Formula  Space group  Theory  Remark  Formation energy [eV atom⁻¹]
Sc3Pd2In4  No. 174  DFT (PBEsol)  -  -0.69
AuHgGa2  No. 63  DFT (PBEsol)  -  -0.08
Sn2SiGeO8  Pmma  DFT (PBEsol)  -  -1.91
Rb2NaTa3S9  No. 164  vdW-DF-C09  doubtful: it includes the strain energy of another functional's geometry  -1.28